Calculated properties

Calculations on Ag2MgSiO4 (space group I-4) (at 4 GPa) with DD-RSH-CAM yield a calculated Eg^dir of 4.297 eV. Calculations on YCuTe2 (space group C2/m, No. 12) with GGA-PBEsol (remark: doubtful: the gap is so narrow that the bands may be inverted) yield a reciprocal of the direction-averaged inverse hole effective mass of 0.247 m0. With PET-MAD-S 1.6+D3(BJ) (machine-learned potential), we obtain for H3CdSCl3 (space group Pm, No. 6) a G_VRH of 16.08 GPa, a Hill Young's modulus EH of 41.96 GPa and a polycrystalline Poisson's ratio ν (Hill average) of 0.305. With GGA-PBEsol, we obtain for Cs2SeS2 (space group Cmc2_1, No. 36) (uniaxial strain ε = -3% along [001]) an atomic volume of 32.7 A^3/atom. Calculations on Al3GaN3P (space group Cm, No. 8) with r²SCAN yield a ρ of 3.665 g/cc, a mean NN distance of 1.959 Å, a unit cell dimension a of 10.70 Å, a cell parameter along the b axis of 6.576 Å, a lattice parameter c of 7.812 Å and a β (conventional cell) of 132.5 deg. Calculations on HfTaTi2O8 (space group C2/m, No. 12) with r²SCAN yield a total magnetic moment per atom of 0.08 μB per atom. Calculations on BaCuSbTe3 (space group P21/m) with r²SCAN yield a ΔEf of -0.75 eV atom⁻¹. With TM, we obtain for MnFe4 (space group C2/m) a density of states within about 0.2 eV of the Fermi energy of 0.791 states/eV per atom, a DOS spin polarization near EF of 41.31 % and a highest spin moment of any atom of 2.194 μB. Calculations on ScGaAl2O6 (space group P-3m1, No. 164) with LDA yield a calculated band gap Eg of 3.40 eV. With DSH, we obtain for MgCd3Zn2Te6 (space group P3m1, No. 156) a calculated band gap Eg of 2.10 eV. Calculations on VOBr3 (space group Aem2) with r²SCAN (remark: doubtful) yield a reciprocal of the direction-averaged inverse hole effective mass of 1.913 m0. With DD-PBE0, we obtain for Hf2N2Se (space group P6_3/mmc, No. 194) (ε_biax = -0.8% in the (0001) plane) a calculated Eg^dir of 2.584 eV. Calculations on BaNb2O6 (space group Pmma, No. 51) with HSE06+BSE yield a binding energy of the lowest Q = 0 exciton of 0.412 eV, an energy of the lowest optically active exciton of 3.444 eV, a spectral reflectance at 589 nm of 17.46 % and a n at 589 nm of 2.436. With LDA, we obtain for BeFe2Si (space group Fm-3m) a density of states within about 0.2 eV of the Fermi energy of 1.081 states/eV per atom, a Fermi velocity averaged over the Fermi surface of 3.383 10⁵ m/s and a highest spin moment of any atom of 0.000 μB. With MACE-MPA-0 (machine-learned potential), we obtain for Pb2Hg2SeTe3 (space group Cm) a ΔEf of -0.27 eV atom⁻¹. Calculations on ErRhIn5 (space group P4/mmm, No. 123) with MACE-MPA-0 (machine-learned potential) yield an atomic volume of 23.3 A^3/atom. Calculations on InPd4BiSb2 (space group Cm, No. 8) (atomic ordering with Cm symmetry) with HSE06 yield a density of states within about 0.4 eV of the Fermi energy of 0.349 states/eV per atom. Calculations on BaNiO3 (space group P6_3mc, No. 186) (ε_biax = +0.75% in the (0001) plane) with BEEF-vdW yield a calculated Eg^dir of 1.316 eV. Calculations on SrCr2O5 (space group P21/m) with HSE06 (remark: doubtful) yield a reciprocal of the direction-averaged inverse hole effective mass of 1.931 m0. Calculations on FeIr2Co (space group Pmmn, No. 59) (ε_biax = -1% in the (001) plane) with GGA-PBEsol yield an atomic volume of 12.1 A^3/atom. With MACE-MPA-0 (machine-learned potential), we obtain for Ni2AuIn (space group F-43m) a C11 of 117.4 GPa, a C12 of 143.6 GPa and a C44 of 45.41 GPa. With r²SCAN, we obtain for NaHCl2 (space group Pnnm) (+4.5% uniaxial strain along [010], other dimensions held) a calculated Eg^dir of 6.297 eV. Calculations on C25H20BrNO3 (space group P1, No. 1) (at 1.5 gigapascals) with rVV10 yield a longest H bond length in the first coordination shell of 1.103 Å and a ΔV/V0 of -7.901 %. Calculations on FeCoGa (space group P3m1, No. 156) with LDA yield an atomic volume of 10.9 A^3/atom. Calculations on Ta3Nb2W3 (space group Immm, No. 71) with mBEEF yield a density of states within about 0.2 eV of the Fermi energy of 0.874 states/eV per atom. With HSE06+D3(BJ), we obtain for C12H6Te6 (space group C2/c, No. 15) a CBM effective mass of 1.46 m0. Calculations on PdIn2F5 (space group P4/mmm, No. 123) with GGA-PBEsol yield a ΔEf of -1.42 eV atom⁻¹. Calculations on Ag7Pb3 (space group C2/m) (at 7.5 GPa) with r2SCAN+SOC yield a density of states within about 0.2 eV of the Fermi energy of 0.285 states/eV per atom. With r2SCAN+rVV10, we obtain for ordered SnZn0.5Cd0.5Te2 (space group P3m1, No. 156) ((0001) biaxial strain, ε∥ = +2%, ε⊥ = 0) a calculated Eg^dir of 0.600 eV. With r²SCAN, we obtain for NbW3Mo (space group Fmm2, No. 42) (at 2 gigapascals) a longest Mo bond length in the first coordination shell of 2.753 Å and a ΔV/V0 of -0.699 %. Calculations on Bi2O2Se (space group I4/mmm, No. 139) (strained +0.75% in shear between [001] and [100]) with LAK yield a calculated band gap Eg of 0.91 eV. With r²SCAN, we obtain for Co5Pd (space group P-3m1, No. 164) a ΔEf of 0.05 eV atom⁻¹.